Relaxed structures from a DFT study of the etch step (*N)2(*NH)SiCl + HF(g) + HF(g) → (*N)2SiClF + *NH2 + HF(g) (HF breaking the Si-N back bond (to *NH), with a second HF as the proton's relay) on β-Si3N4(0001) with 6.0 Cl and 6.0 NH per nm²

They can include metastable forms, forms that only their symmetry keeps from distorting, and reference structures, such as a clean host or a free molecule. Many lattices were held, and may come from another functional. Learned potentials proposed many of the starting structures, and made any amorphous part.

A slab (9 Cl, 2 F, 29 H, 60 N and 45 Si atoms), relaxed in r2SCAN+rVV10 with the first 60 atoms held:
145
Lattice="13.1581 0 0 -6.5791 11.3953 0 0 0 27.5" pbc="T T F"
H 10.907 0.976 6
H 6.859 1.361 6
H 1.971 1.461 6
H 4.328 4.775 6
H 0.28 5.159 6
H 8.55 5.26 6
H -2.251 8.573 6
H 6.859 8.958 6
H 1.971 9.058 6
H 4.546 1.866 6.36
H -0.657 2.727 6.36
H 9.269 3.005 6.359
H -2.033 5.664 6.36
H 5.922 6.525 6.36
H 2.689 6.803 6.359
H 4.546 9.463 6.36
H -0.657 10.323 6.36
H -3.89 10.602 6.359
N 8.772 0 7.197
Si 10.487 0.212 7.197
Si 7.731 1.379 7.197
Si 1.52 2.207 7.197
N -0.203 2.392 7.197
N 4.609 2.426 7.197
N 8.752 2.779 7.197
N 2.193 3.798 7.197
Si 3.908 4.011 7.197
Si 1.152 5.177 7.197
Si 8.099 6.006 7.197
N -1.97 6.225 7.197
N 6.376 6.191 7.197
N 2.173 6.577 7.197
N -4.386 7.597 7.197
Si -2.672 7.809 7.197
Si 7.731 8.975 7.197
Si 1.52 9.804 7.197
N -0.203 9.989 7.197
N 4.609 10.023 7.197
N -4.406 10.375 7.197
N 4.386 0 8.649
N 10.985 1.02 8.649
N 1.97 1.372 8.649
N 6.783 1.406 8.649
Si 5.059 1.591 8.649
Si -1.152 2.42 8.649
Si 9.251 3.586 8.649
N -2.193 3.799 8.649
N 4.406 4.818 8.649
N 0.203 5.205 8.649
N 8.549 5.171 8.649
Si -1.52 5.389 8.649
Si 5.427 6.218 8.649
Si 2.672 7.384 8.649
N 4.386 7.597 8.649
N -2.173 8.617 8.649
N 1.97 8.969 8.649
N 6.782 9.003 8.649
Si 5.059 9.188 8.649
Si -1.152 10.017 8.649
Si -3.908 11.183 8.649
N 8.775 0.002 10.098
Si 10.491 0.205 10.1
Si 7.736 1.382 10.094
Si 1.515 2.204 10.097
N -0.215 2.379 10.109
N 4.606 2.423 10.087
N 8.764 2.784 10.095
N 2.189 3.795 10.1
Si 3.904 4.009 10.091
Si 1.158 5.181 10.096
Si 8.098 6.01 10.095
N -1.965 6.211 10.099
N 6.371 6.19 10.09
N 2.176 6.587 10.099
N -4.389 7.601 10.099
Si -2.672 7.802 10.098
Si 7.729 8.983 10.104
Si 1.511 9.809 10.096
N -0.215 9.991 10.095
N 4.62 10.018 10.101
N -4.409 10.39 10.101
N 6.768 1.386 11.529
Si 5.059 1.594 11.542
N 4.381 4.848 11.528
N 8.588 5.179 11.535
Si 5.427 6.221 11.545
N -2.191 8.623 11.542
N 1.975 8.981 11.543
N 4.381 0.005 11.645
N 10.971 1.019 11.565
N 1.987 1.378 11.554
Si -1.15 2.395 11.575
Si 9.252 3.588 11.556
N 0.205 5.176 11.55
Si -1.512 5.384 11.561
Si 2.675 7.407 11.552
N 4.391 7.604 11.645
N 6.779 8.996 11.561
Si 5.061 9.199 11.574
Si -1.166 10.012 11.553
Si -3.91 11.177 11.57
N -2.176 3.783 11.683
N 4.588 2.514 12.895
N 8.673 2.737 12.907
N 6.447 6.153 12.902
N -1.984 6.285 12.922
N 2.131 6.564 12.927
N -0.163 9.965 12.922
N 4.511 10.076 12.932
N -4.413 10.289 12.933
N 8.72 -0.001 13.022
Si 10.402 0.227 13.001
Si 7.697 1.361 12.979
N -0.107 2.304 12.988
Si 1.63 2.257 12.987
N 2.201 3.847 13.025
Si 3.902 4.054 12.977
Si 1.159 5.195 12.985
Si 8.128 6.006 12.98
N 8.78 7.58 13.034
Si -2.691 7.82 12.989
Si 7.735 8.93 13.003
Si 1.515 9.811 12.987
H -0.155 0.892 13.718
H 4.619 2.001 13.768
H -0.499 2.854 13.753
H 9.123 2.994 13.777
H -2.005 5.757 13.786
H 6.002 6.443 13.765
H 2.573 6.844 13.795
H 4.618 9.582 13.812
H -0.623 10.216 13.79
H -4.011 10.604 13.809
F 13.117 0.033 14.184
Cl 6.688 1.347 14.778
Cl 10.709 1.251 14.779
Cl 2.313 1.463 14.768
Cl 4.382 4.92 14.782
Cl 0.145 5.124 14.785
Cl 8.65 5.143 14.782
Cl -2.204 8.678 14.801
Cl 6.694 8.732 14.779
Cl 2.023 8.971 14.803
H -0.016 0.097 15.876
F 0.014 0.154 16.809

A slab (9 Cl, 2 F, 29 H, 60 N and 45 Si atoms), relaxed in r2SCAN+rVV10 with the first 60 atoms held:
145
Lattice="13.1581 0 0 -6.5791 11.3953 0 0 0 27.5" pbc="T T F"
H 10.907 0.976 6
H 6.859 1.361 6
H 1.971 1.461 6
H 4.328 4.775 6
H 0.28 5.159 6
H 8.55 5.26 6
H -2.251 8.573 6
H 6.859 8.958 6
H 1.971 9.058 6
H 4.546 1.866 6.36
H -0.657 2.727 6.36
H 9.269 3.005 6.359
H -2.033 5.664 6.36
H 5.922 6.525 6.36
H 2.689 6.803 6.359
H 4.546 9.463 6.36
H -0.657 10.323 6.36
H -3.89 10.602 6.359
N 8.772 0 7.197
Si 10.487 0.212 7.197
Si 7.731 1.379 7.197
Si 1.52 2.207 7.197
N -0.203 2.392 7.197
N 4.609 2.426 7.197
N 8.752 2.779 7.197
N 2.193 3.798 7.197
Si 3.908 4.011 7.197
Si 1.152 5.177 7.197
Si 8.099 6.006 7.197
N -1.97 6.225 7.197
N 6.376 6.191 7.197
N 2.173 6.577 7.197
N -4.386 7.597 7.197
Si -2.672 7.809 7.197
Si 7.731 8.975 7.197
Si 1.52 9.804 7.197
N -0.203 9.989 7.197
N 4.609 10.023 7.197
N -4.406 10.375 7.197
N 4.386 0 8.649
N 10.985 1.02 8.649
N 1.97 1.372 8.649
N 6.783 1.406 8.649
Si 5.059 1.591 8.649
Si -1.152 2.42 8.649
Si 9.251 3.586 8.649
N -2.193 3.799 8.649
N 4.406 4.818 8.649
N 0.203 5.205 8.649
N 8.549 5.171 8.649
Si -1.52 5.389 8.649
Si 5.427 6.218 8.649
Si 2.672 7.384 8.649
N 4.386 7.597 8.649
N -2.173 8.617 8.649
N 1.97 8.969 8.649
N 6.782 9.003 8.649
Si 5.059 9.188 8.649
Si -1.152 10.017 8.649
Si -3.908 11.183 8.649
Si 10.485 0.192 10.085
Si 7.742 1.37 10.09
N -0.208 2.384 10.085
N 4.62 2.431 10.087
N 8.762 2.779 10.092
N 2.192 3.783 10.119
Si 3.903 4.012 10.094
Si 1.159 5.164 10.099
Si 8.092 6.013 10.095
N -1.945 6.224 10.1
N 6.367 6.189 10.091
N 2.159 6.585 10.094
N -4.383 7.6 10.101
Si -2.668 7.809 10.1
Si 7.739 8.988 10.098
Si 1.504 9.798 10.099
N -0.219 9.986 10.099
N 4.619 10.015 10.093
N -4.412 10.404 10.108
N 2.198 11.384 10.095
Si 1.528 2.185 10.161
N 10.969 1.017 11.542
N 6.799 1.351 11.531
Si 5.091 1.614 11.543
Si -1.208 2.42 11.47
Si 9.236 3.595 11.55
N 4.337 4.885 11.518
N 8.56 5.176 11.541
Si 5.413 6.227 11.542
N -2.202 8.637 11.549
N 6.775 8.959 11.537
Si 5.069 9.183 11.549
N 4.381 0.029 11.64
N -2.197 3.807 11.636
N 0.215 5.124 11.567
Si -1.5 5.396 11.557
Si 2.665 7.388 11.552
N 4.377 7.607 11.64
N 1.968 8.969 11.551
Si -1.175 10.031 11.557
Si -3.921 11.202 11.591
N 1.952 1.384 11.669
N -0.194 2.339 12.913
N 4.797 2.639 12.86
N 8.731 2.705 12.907
N 6.431 6.179 12.905
N -1.996 6.288 12.912
N 2.144 6.513 12.918
N -0.165 9.986 12.927
N 4.591 10.087 12.91
N -4.472 10.283 12.918
Si 10.427 0.201 12.977
Si 7.729 1.346 12.981
Si 3.917 4.064 12.975
Si 1.191 5.13 13
Si 8.108 6.005 12.987
Si -2.703 7.824 12.99
Si 7.713 8.915 12.987
Si 1.509 9.801 12.993
N 2.173 11.375 13.042
N 2.226 3.769 13.118
N 8.767 7.574 13.053
Si 1.681 2.152 13.307
H -0.5 1.496 13.413
H -0.514 3.052 13.577
H 4.878 2.145 13.741
H 9.136 3.009 13.785
H -1.978 5.775 13.785
H 5.973 6.436 13.772
H 2.603 6.785 13.781
H 4.622 9.569 13.782
H -0.625 10.259 13.788
H -4.019 10.541 13.79
Cl 3.155 1.051 14.545
Cl 10.956 1.066 14.779
Cl 6.769 1.343 14.803
F 0.942 2.16 14.842
Cl 4.385 4.964 14.781
Cl 0.112 5.125 14.761
Cl 8.616 5.122 14.782
Cl -2.209 8.684 14.794
Cl 2.039 8.936 14.788
Cl 6.689 8.894 14.775
H 0.848 0.975 16.104
F 0.588 0.306 16.701

A slab (9 Cl, 2 F, 29 H, 60 N and 45 Si atoms), relaxed in r2SCAN+rVV10 with the first 60 atoms held:
145
Lattice="13.1581 0 0 -6.5791 11.3953 0 0 0 27.5" pbc="T T F"
H 10.907 0.976 6
H 6.859 1.361 6
H 1.971 1.461 6
H 4.328 4.775 6
H 0.28 5.159 6
H 8.55 5.26 6
H -2.251 8.573 6
H 6.859 8.958 6
H 1.971 9.058 6
H 4.546 1.866 6.36
H -0.657 2.727 6.36
H 9.269 3.005 6.359
H -2.033 5.664 6.36
H 5.922 6.525 6.36
H 2.689 6.803 6.359
H 4.546 9.463 6.36
H -0.657 10.323 6.36
H -3.89 10.602 6.359
N 8.772 0 7.197
Si 10.487 0.212 7.197
Si 7.731 1.379 7.197
Si 1.52 2.207 7.197
N -0.203 2.392 7.197
N 4.609 2.426 7.197
N 8.752 2.779 7.197
N 2.193 3.798 7.197
Si 3.908 4.011 7.197
Si 1.152 5.177 7.197
Si 8.099 6.006 7.197
N -1.97 6.225 7.197
N 6.376 6.191 7.197
N 2.173 6.577 7.197
N -4.386 7.597 7.197
Si -2.672 7.809 7.197
Si 7.731 8.975 7.197
Si 1.52 9.804 7.197
N -0.203 9.989 7.197
N 4.609 10.023 7.197
N -4.406 10.375 7.197
N 4.386 0 8.649
N 10.985 1.02 8.649
N 1.97 1.372 8.649
N 6.783 1.406 8.649
Si 5.059 1.591 8.649
Si -1.152 2.42 8.649
Si 9.251 3.586 8.649
N -2.193 3.799 8.649
N 4.406 4.818 8.649
N 0.203 5.205 8.649
N 8.549 5.171 8.649
Si -1.52 5.389 8.649
Si 5.427 6.218 8.649
Si 2.672 7.384 8.649
N 4.386 7.597 8.649
N -2.173 8.617 8.649
N 1.97 8.969 8.649
N 6.782 9.003 8.649
Si 5.059 9.188 8.649
Si -1.152 10.017 8.649
Si -3.908 11.183 8.649
Si 10.503 0.198 10.102
Si 7.742 1.373 10.092
Si 1.522 2.195 10.132
N -0.217 2.398 10.109
N 4.619 2.426 10.086
N 8.756 2.783 10.092
N 2.187 3.788 10.107
Si 3.902 4.004 10.095
Si 1.155 5.172 10.097
Si 8.081 6.009 10.098
N -1.961 6.227 10.086
N 6.354 6.175 10.103
N 2.17 6.581 10.09
N 8.767 7.595 10.104
Si -2.675 7.809 10.095
Si 7.738 8.984 10.1
Si 1.514 9.8 10.1
N -0.209 9.989 10.093
N 4.628 10.013 10.102
N -4.393 10.38 10.093
N 2.209 11.39 10.11
N 6.796 1.378 11.537
Si 5.084 1.598 11.539
Si -1.224 2.455 11.506
Si 9.215 3.605 11.549
Si -1.519 5.414 11.543
Si 2.681 7.385 11.543
N -2.181 8.618 11.541
N 1.972 8.961 11.548
Si -1.164 10.015 11.549
N 4.398 0.016 11.615
N 11.003 1.017 11.576
N 1.944 1.355 11.59
N 10.93 3.831 11.606
N 4.34 4.822 11.553
N 0.197 5.162 11.556
N 8.534 5.181 11.551
Si 5.4 6.187 11.564
N 4.392 7.592 11.631
N 6.799 9.003 11.56
Si 5.082 9.174 11.56
Si -3.893 11.183 11.557
N 4.646 2.514 12.89
N 8.733 2.707 12.91
N 6.415 6.172 12.93
N -2.018 6.285 12.907
N 2.189 6.479 12.897
N -0.156 9.984 12.92
N 4.56 10.052 12.919
N -4.288 10.235 12.912
Si 10.441 0.186 12.998
Si 7.73 1.346 12.985
N -0.292 2.613 13.032
Si 3.814 3.975 12.982
Si 1.189 5.13 12.982
Si 8.094 6.015 12.998
Si -2.708 7.831 12.991
Si 7.762 8.962 12.999
Si 1.519 9.799 12.988
N 2.177 11.375 13.043
N 2.111 3.688 13.079
N 8.761 7.579 13.062
Si 1.477 2.009 13.16
H -0.468 3.542 13.417
F 0.661 0.648 13.691
H -0.764 2.014 13.728
H 4.642 1.98 13.751
H 9.145 3.009 13.785
H -2.035 5.759 13.773
H 5.946 6.398 13.8
H 2.64 6.747 13.764
H 4.585 9.529 13.787
H -0.619 10.236 13.786
H -3.989 10.632 13.798
Cl 10.909 1.044 14.815
Cl 6.735 1.349 14.788
Cl 4.313 4.895 14.773
Cl 8.617 5.125 14.788
Cl 0.158 5.261 14.773
Cl -2.173 8.65 14.806
Cl 2.03 8.911 14.777
Cl 6.742 8.99 14.788
Cl 2.716 1.544 14.967
H 0.946 2.028 16.048
F 0.089 2.39 16.174

A slab (9 Cl, 2 F, 29 H, 60 N and 45 Si atoms), relaxed in r2SCAN+rVV10 with the first 60 atoms held:
145
Lattice="13.1581 0 0 -6.5791 11.3953 0 0 0 27.5" pbc="T T F"
H 10.907 0.976 6
H 6.859 1.361 6
H 1.971 1.461 6
H 4.328 4.775 6
H 0.28 5.159 6
H 8.55 5.26 6
H -2.251 8.573 6
H 6.859 8.958 6
H 1.971 9.058 6
H 4.546 1.866 6.36
H -0.657 2.727 6.36
H 9.269 3.005 6.359
H -2.033 5.664 6.36
H 5.922 6.525 6.36
H 2.689 6.803 6.359
H 4.546 9.463 6.36
H -0.657 10.323 6.36
H -3.89 10.602 6.359
N 8.772 0 7.197
Si 10.487 0.212 7.197
Si 7.731 1.379 7.197
Si 1.52 2.207 7.197
N -0.203 2.392 7.197
N 4.609 2.426 7.197
N 8.752 2.779 7.197
N 2.193 3.798 7.197
Si 3.908 4.011 7.197
Si 1.152 5.177 7.197
Si 8.099 6.006 7.197
N -1.97 6.225 7.197
N 6.376 6.191 7.197
N 2.173 6.577 7.197
N -4.386 7.597 7.197
Si -2.672 7.809 7.197
Si 7.731 8.975 7.197
Si 1.52 9.804 7.197
N -0.203 9.989 7.197
N 4.609 10.023 7.197
N -4.406 10.375 7.197
N 4.386 0 8.649
N 10.985 1.02 8.649
N 1.97 1.372 8.649
N 6.783 1.406 8.649
Si 5.059 1.591 8.649
Si -1.152 2.42 8.649
Si 9.251 3.586 8.649
N -2.193 3.799 8.649
N 4.406 4.818 8.649
N 0.203 5.205 8.649
N 8.549 5.171 8.649
Si -1.52 5.389 8.649
Si 5.427 6.218 8.649
Si 2.672 7.384 8.649
N 4.386 7.597 8.649
N -2.173 8.617 8.649
N 1.97 8.969 8.649
N 6.782 9.003 8.649
Si 5.059 9.188 8.649
Si -1.152 10.017 8.649
Si -3.908 11.183 8.649
Si 10.5 0.212 10.114
Si 7.724 1.38 10.1
N -0.21 2.383 10.132
N 4.618 2.42 10.082
N 8.723 2.787 10.082
N 2.199 3.794 10.145
Si 3.91 4.005 10.091
Si 1.152 5.176 10.102
Si 8.085 6.012 10.093
N -1.959 6.242 10.076
N 6.363 6.202 10.089
N 2.183 6.573 10.087
N 8.77 7.595 10.107
Si -2.673 7.81 10.093
Si 7.726 8.968 10.096
Si 1.523 9.79 10.109
N -0.203 9.977 10.094
N 4.614 10.015 10.098
N -4.4 10.359 10.077
N 2.194 11.394 10.138
Si 1.528 2.192 10.152
Si 5.043 1.552 11.508
Si 9.205 3.617 11.523
N 10.887 3.855 11.479
N 4.428 4.819 11.537
N 0.189 5.178 11.533
Si -1.524 5.401 11.519
Si 5.427 6.233 11.549
Si -3.879 11.134 11.52
N 11.003 1.028 11.577
N 2.11 1.355 11.554
N 6.763 1.427 11.568
Si -1.223 2.492 11.561
N 8.501 5.183 11.552
Si 2.657 7.34 11.571
N 4.373 7.592 11.646
N -2.182 8.606 11.552
N 1.967 8.938 11.564
N 6.783 8.993 11.553
Si 5.06 9.178 11.557
Si -1.136 9.976 11.558
N -2.166 11.356 11.616
N 4.33 2.405 12.87
N 8.754 2.715 12.896
N 6.426 6.236 12.924
N -2.017 6.254 12.907
N 2.195 6.332 12.877
N -0.132 9.988 12.93
N 4.556 10.059 12.916
N -4.371 10.282 12.907
Si 10.474 0.215 13.016
Si 7.753 1.357 12.986
Si 3.852 4.116 12.983
Si 1.085 4.99 13.014
Si 8.1 6.027 12.999
Si -2.692 7.801 12.996
Si 7.746 8.956 12.992
Si 1.546 9.802 12.999
N -0.536 2.943 13.075
N 8.772 7.591 13.066
N 2.191 11.387 13.075
Si 2.352 1.978 13.2
N 2.203 3.69 13.176
H -1.277 3.41 13.585
H 4.826 2.115 13.719
H -0.157 2.259 13.712
F 1.059 1.189 13.814
H 9.183 3.011 13.766
H -1.9 5.77 13.79
H 5.977 6.584 13.762
H 2.519 6.681 13.774
H 4.571 9.533 13.782
H -0.601 10.266 13.785
H -3.925 10.562 13.778
Cl 11.004 1.016 14.823
Cl 6.696 1.445 14.752
Cl 4.541 4.811 14.775
Cl 8.6 5.124 14.786
Cl -2.163 8.653 14.794
Cl 2.064 8.865 14.759
Cl 6.734 8.989 14.788
Cl 0.215 5.331 14.855
Cl 3.245 1.226 15.132
H 1.316 1.801 16.107
F 0.525 2.215 16.382

A slab (9 Cl, 2 F, 29 H, 60 N and 45 Si atoms), relaxed in r2SCAN+rVV10 with the first 60 atoms held:
145
Lattice="13.1581 0 0 -6.5791 11.3953 0 0 0 27.5" pbc="T T F"
H 10.907 0.976 6
H 6.859 1.361 6
H 1.971 1.461 6
H 4.328 4.775 6
H 0.28 5.159 6
H 8.55 5.26 6
H -2.251 8.573 6
H 6.859 8.958 6
H 1.971 9.058 6
H 4.546 1.866 6.36
H -0.657 2.727 6.36
H 9.269 3.005 6.359
H -2.033 5.664 6.36
H 5.922 6.525 6.36
H 2.689 6.803 6.359
H 4.546 9.463 6.36
H -0.657 10.323 6.36
H -3.89 10.602 6.359
N 8.772 0 7.197
Si 10.487 0.212 7.197
Si 7.731 1.379 7.197
Si 1.52 2.207 7.197
N -0.203 2.392 7.197
N 4.609 2.426 7.197
N 8.752 2.779 7.197
N 2.193 3.798 7.197
Si 3.908 4.011 7.197
Si 1.152 5.177 7.197
Si 8.099 6.006 7.197
N -1.97 6.225 7.197
N 6.376 6.191 7.197
N 2.173 6.577 7.197
N -4.386 7.597 7.197
Si -2.672 7.809 7.197
Si 7.731 8.975 7.197
Si 1.52 9.804 7.197
N -0.203 9.989 7.197
N 4.609 10.023 7.197
N -4.406 10.375 7.197
N 4.386 0 8.649
N 10.985 1.02 8.649
N 1.97 1.372 8.649
N 6.783 1.406 8.649
Si 5.059 1.591 8.649
Si -1.152 2.42 8.649
Si 9.251 3.586 8.649
N -2.193 3.799 8.649
N 4.406 4.818 8.649
N 0.203 5.205 8.649
N 8.549 5.171 8.649
Si -1.52 5.389 8.649
Si 5.427 6.218 8.649
Si 2.672 7.384 8.649
N 4.386 7.597 8.649
N -2.173 8.617 8.649
N 1.97 8.969 8.649
N 6.782 9.003 8.649
Si 5.059 9.188 8.649
Si -1.152 10.017 8.649
Si -3.908 11.183 8.649
N 8.772 -0.001 10.103
Si 10.489 0.206 10.097
Si 7.736 1.383 10.097
Si 1.511 2.21 10.097
N -0.215 2.386 10.1
N 4.617 2.419 10.096
N 8.756 2.789 10.097
N 2.193 3.798 10.103
Si 3.909 4.004 10.097
Si 1.156 5.182 10.099
Si 8.093 6.007 10.098
N -1.961 6.216 10.098
N 6.366 6.189 10.097
N 2.175 6.587 10.095
N -4.386 7.597 10.107
Si -2.669 7.801 10.098
Si 7.737 8.98 10.095
Si 1.512 9.806 10.097
N -0.215 9.984 10.097
N 4.619 10.016 10.096
N -4.404 10.387 10.096
N 1.983 1.384 11.547
N 6.785 1.387 11.548
N 4.389 4.826 11.548
N 8.565 5.182 11.55
N 1.981 8.978 11.549
N 6.785 8.989 11.548
N 4.385 0.001 11.646
N 10.971 1.02 11.551
Si 5.07 1.589 11.556
Si -1.157 2.409 11.565
Si 9.25 3.595 11.558
N -2.191 3.795 11.648
N 0.207 5.187 11.551
Si -1.509 5.383 11.558
Si 5.418 6.212 11.555
Si 2.669 7.393 11.555
N 4.385 7.597 11.642
N -2.193 8.622 11.551
Si 5.067 9.183 11.554
Si -1.162 10.009 11.556
Si -3.909 11.197 11.553
N -0.14 2.38 12.933
N 4.583 2.484 12.919
N 8.721 2.723 12.921
N 6.438 6.197 12.919
N -2.003 6.276 12.922
N 2.146 6.522 12.918
N -0.147 9.984 12.922
N 4.579 10.071 12.922
N -4.437 10.325 12.919
Si 10.459 0.214 12.989
Si 7.734 1.354 12.99
Si 1.54 2.223 12.99
Si 3.884 4.02 12.989
Si 1.154 5.157 12.997
Si 8.117 6.018 12.993
Si -2.691 7.814 12.994
Si 7.744 8.954 12.977
Si 1.531 9.816 12.989
N 2.192 3.799 13.057
N -4.387 7.597 13.065
N 2.188 11.39 13.052
H 4.588 1.958 13.784
H -0.584 2.66 13.803
H 9.179 2.985 13.786
H -1.976 5.755 13.791
H 5.967 6.393 13.794
H 2.594 6.794 13.785
H 4.508 9.518 13.768
H -0.603 10.254 13.786
H -3.947 10.566 13.773
Cl 10.953 1.09 14.785
Cl 2.092 1.339 14.777
Cl 6.721 1.345 14.789
Cl 4.387 4.899 14.79
Cl 8.619 5.144 14.792
Cl 0.149 5.155 14.789
Cl -2.196 8.695 14.795
Cl 2.048 8.947 14.791
Cl 6.731 8.961 14.806
H 6.706 10.898 16.108
F -0.328 2.562 16.717
H -0.153 1.65 16.833
F -6.49 11.342 16.93

A slab (9 Cl, 2 F, 29 H, 60 N and 45 Si atoms), relaxed in r2SCAN+rVV10 with the first 60 atoms held:
145
Lattice="13.1581 0 0 -6.5791 11.3953 0 0 0 27.5" pbc="T T F"
H 10.907 0.976 6
H 6.859 1.361 6
H 1.971 1.461 6
H 4.328 4.775 6
H 0.28 5.159 6
H 8.55 5.26 6
H -2.251 8.573 6
H 6.859 8.958 6
H 1.971 9.058 6
H 4.546 1.866 6.36
H -0.657 2.727 6.36
H 9.269 3.005 6.359
H -2.033 5.664 6.36
H 5.922 6.525 6.36
H 2.689 6.803 6.359
H 4.546 9.463 6.36
H -0.657 10.323 6.36
H -3.89 10.602 6.359
N 8.772 0 7.197
Si 10.487 0.212 7.197
Si 7.731 1.379 7.197
Si 1.52 2.207 7.197
N -0.203 2.392 7.197
N 4.609 2.426 7.197
N 8.752 2.779 7.197
N 2.193 3.798 7.197
Si 3.908 4.011 7.197
Si 1.152 5.177 7.197
Si 8.099 6.006 7.197
N -1.97 6.225 7.197
N 6.376 6.191 7.197
N 2.173 6.577 7.197
N -4.386 7.597 7.197
Si -2.672 7.809 7.197
Si 7.731 8.975 7.197
Si 1.52 9.804 7.197
N -0.203 9.989 7.197
N 4.609 10.023 7.197
N -4.406 10.375 7.197
N 4.386 0 8.649
N 10.985 1.02 8.649
N 1.97 1.372 8.649
N 6.783 1.406 8.649
Si 5.059 1.591 8.649
Si -1.152 2.42 8.649
Si 9.251 3.586 8.649
N -2.193 3.799 8.649
N 4.406 4.818 8.649
N 0.203 5.205 8.649
N 8.549 5.171 8.649
Si -1.52 5.389 8.649
Si 5.427 6.218 8.649
Si 2.672 7.384 8.649
N 4.386 7.597 8.649
N -2.173 8.617 8.649
N 1.97 8.969 8.649
N 6.782 9.003 8.649
Si 5.059 9.188 8.649
Si -1.152 10.017 8.649
Si -3.908 11.183 8.649
N 8.772 0 10.103
Si 10.488 0.205 10.097
Si 7.736 1.383 10.097
Si 1.512 2.21 10.094
N -0.214 2.387 10.097
N 4.616 2.418 10.097
N 8.755 2.79 10.097
N 2.193 3.799 10.106
Si 3.909 4.005 10.097
Si 1.157 5.184 10.098
Si 8.092 6.008 10.098
N -1.96 6.217 10.097
N 6.365 6.187 10.097
N 2.176 6.588 10.097
N -4.386 7.597 10.104
Si -2.669 7.802 10.098
Si 7.736 8.98 10.099
Si 1.513 9.806 10.098
N -0.214 9.984 10.096
N 4.618 10.016 10.097
N -4.404 10.387 10.096
N 10.966 1.026 11.547
N 1.985 1.382 11.546
N 6.785 1.388 11.548
N 4.388 4.826 11.548
N 8.563 5.183 11.549
N -2.188 8.621 11.55
N 1.984 8.981 11.549
Si 5.07 1.586 11.555
Si -1.164 2.411 11.554
Si 9.247 3.597 11.557
N -2.193 3.798 11.647
N 0.207 5.187 11.551
Si -1.51 5.386 11.557
Si 5.42 6.213 11.556
Si 2.672 7.397 11.556
N 4.388 7.598 11.645
N 6.787 8.99 11.551
Si 5.071 9.187 11.559
Si -1.157 10.008 11.556
Si -3.906 11.189 11.555
N -2.192 11.393 11.644
N -0.142 2.388 12.92
N 4.574 2.477 12.919
N 8.717 2.726 12.92
N 6.438 6.189 12.921
N -1.996 6.278 12.924
N 2.145 6.526 12.922
N -0.14 9.988 12.92
N 4.58 10.08 12.921
N -4.434 10.325 12.922
Si 10.464 0.222 12.992
Si 7.736 1.355 12.99
Si 1.535 2.234 12.97
Si 3.89 4.02 12.991
Si 1.157 5.161 12.992
Si 8.117 6.022 12.992
Si -2.692 7.815 12.992
Si 7.734 8.954 12.997
Si 1.539 9.819 12.993
N 8.772 0 13.054
N 2.194 3.801 13.062
N -4.384 7.598 13.057
H 4.64 1.972 13.794
H -0.603 2.671 13.778
H 9.175 2.989 13.785
H -2.006 5.746 13.787
H 5.984 6.472 13.782
H 2.593 6.801 13.789
H 4.613 9.566 13.794
H -0.599 10.243 13.787
H -3.927 10.538 13.773
Cl 10.961 1.111 14.782
Cl 2.056 1.341 14.792
Cl 6.722 1.347 14.791
Cl 4.394 4.888 14.793
Cl 0.151 5.138 14.797
Cl 8.631 5.147 14.79
Cl -2.193 8.698 14.792
Cl 2.049 8.951 14.794
Cl 6.728 8.957 14.791
H 0.68 2.204 16.211
F -0.003 2.327 16.844
H -0.355 0.683 17.276
F 6.189 11.149 17.356
